Calculated properties

Within r²SCAN, a neutral Cu interstitial in AgTlS (space group Pnma) (24-atom cell) is found to have a calculated maximum bandgap in the neighbourhood of the Fermi energy of 0.727 eV and a calculated energy separation between the highest filled and lowest empty states of 0.000 eV.

Within HSE, Bi on the Sn site in tetragonal CuAlSnSe$_4$ (space group I$\bar{4}$) (1 in 5) is found to have a calculated maximum bandgap in the neighbourhood of the Fermi energy of 0.986 eV, a calculated energy separation between the highest filled and lowest empty states of 0.547 eV, a total spin magnetic moment of the cell of 1 Bohr magnetons and a maximum atom-resolved spin moment of 0.136 Bohr magnetons. In the lab, undoped CuAlSnSe4 (tetragonal) shows a band gap of 1.9 eV.

In on the Si site in orthorhombic SiSe$_2$ (1 in 16) was studied in r2SCAN+D4, where its calculated maximum bandgap in the neighbourhood of the Fermi energy equals 2.105 eV and its calculated energy separation between the highest filled and lowest empty states equals 0.000 eV. Experimentally, undoped SiSe2 (phase not stated) has a band gap of 2.4 eV.

A neutral Hf monovacancy in trigonal HfI$_3$ (space group P$\bar{3}$1m) (24-atom cell) was studied in PBE0, where its calculated maximum bandgap in the neighbourhood of the Fermi energy equals 2.241 eV and its calculated energy separation between the highest filled and lowest empty states equals 2.241 eV.

LaCuOTe (space group P4/nmm) was studied in r2SCAN+D3(BJ), where its calculated maximum bandgap in the neighbourhood of the Fermi energy equals 1.452 eV and its calculated energy separation between the highest filled and lowest empty states equals 1.452 eV. Measurements on it find a band gap of 2.4 eV (indirect).

Within HSE06+D3, orthorhombic BPSe$_4$ (space group P222) is found to have a calculated maximum bandgap in the neighbourhood of the Fermi energy of 2.510 eV and a calculated energy separation between the highest filled and lowest empty states of 2.510 eV.

Sb on the Sn site in orthorhombic Ag$_2$FeSnSe$_4$ (space group Pmn2$_1$) (1 in 4) was studied in HSE, where its calculated maximum bandgap in the neighbourhood of the Fermi energy equals 0.315 eV, its calculated energy separation between the highest filled and lowest empty states equals 0.288 eV, its total spin magnetic moment of the cell equals 1 Bohr magnetons and its maximum atom-resolved spin moment equals 3.595 Bohr magnetons.

A neutral In vacancy (site 5 of 6) in In3GaSe2S2 (space group P3m1) (48-atom cell) was studied in DD-r2SCANH (remark: doubtful), where its calculated maximum bandgap in the neighbourhood of the Fermi energy equals 0.996 eV, its total spin magnetic moment of the cell equals 0.500 Bohr magnetons and its maximum atom-resolved spin moment equals 0.053 Bohr magnetons.

Silicon on the indium site (Si<sub>In</sub>) in ordered In<sub>0.5</sub>Ga<sub>0.5</sub>AlO<sub>3</sub> (space group R3m) (sublattice concentration 1/4) was studied in HSE, where its calculated maximum bandgap in the neighbourhood of the Fermi energy equals 3.727 eV and its calculated energy separation between the highest filled and lowest empty states equals 0.000 eV.

monoclinic HgIn$_2$Se$_2$Te$_2$ (space group C2) was studied in HSE12s, where its calculated maximum bandgap in the neighbourhood of the Fermi energy equals 1.265 eV and its calculated energy separation between the highest filled and lowest empty states equals 1.265 eV.

Within DD-RSH-CAM, a neutral O monovacancy (site 1 of 2) in rhombohedral ZnCr$_2$SnO$_6$ (space group R3) (40-atom cell) is found to have a calculated maximum bandgap in the neighbourhood of the Fermi energy of 3.239 eV, a calculated energy separation between the highest filled and lowest empty states of 3.239 eV, a total spin magnetic moment of the cell of 24 Bohr magnetons and a maximum atom-resolved spin moment of 2.688 Bohr magnetons.

monoclinic UCu$_2$P$_2$O$_{10}$ (space group C2/m) was studied in HSE (remark: doubtful), where its calculated maximum bandgap in the neighbourhood of the Fermi energy equals 3.823 eV.

Mo on the Ta site (site 1 of 2) in monoclinic YLuTa$_2$O$_8$ (space group C2) (1 in 4) was studied in HSE06@PBE, where its calculated maximum bandgap in the neighbourhood of the Fermi energy equals 2.655 eV, its calculated energy separation between the highest filled and lowest empty states equals 1.928 eV, its total spin magnetic moment of the cell equals 1 Bohr magnetons and its maximum atom-resolved spin moment equals 0.759 Bohr magnetons.

orthorhombic InGaZnO$_4$ (space group Cmcm) was studied in HSE, where its calculated maximum bandgap in the neighbourhood of the Fermi energy equals 2.754 eV and its calculated energy separation between the highest filled and lowest empty states equals 2.754 eV. In the lab, InGaZnO4 (phase not stated) shows a band gap of 3.4 eV.

Within DD-r2SCANH, a neutral S vacancy in GdTlS2 (space group R-3m) (28-atom cell) is found to have a calculated maximum bandgap in the neighbourhood of the Fermi energy of 1.042 eV, a calculated energy separation between the highest filled and lowest empty states of 0.823 eV, a total spin magnetic moment of the cell of 49 Bohr magnetons and a maximum atom-resolved spin moment of 7.032 Bohr magnetons.

Within GGA-PBEsol, a neutral Br-on-Hg antisite in Ag2HgBr4 (space group I-42m) (35-atom cell) is found to have a calculated maximum bandgap in the neighbourhood of the Fermi energy of 1.170 eV and a calculated energy separation between the highest filled and lowest empty states of 0.000 eV.